DFT results

Crystal	System	Method	Pt-O bond length to the leaving ligand in the reactant [Å]	Cumulative Wiberg-Mayer bond order of the leaving ligand to the remaining fragment	Σq_Bader over the atoms of the leaving ligand, reactant state [e]	D<sub>e</sub> to unrelaxed fragments [kJ/mol]
gas-phase reaction Pt(acac)2 → Pt(acac) + acac	acac: acetylacetonato	PBE0-D3(BJ)	1.976	0.88	-0.51	549
gas-phase reaction Pt(tfac)2 → Pt(tfac) + tfac	tfac: trifluoroacetylacetonato	PBE0-D3(BJ)	1.974	0.88	-0.52	546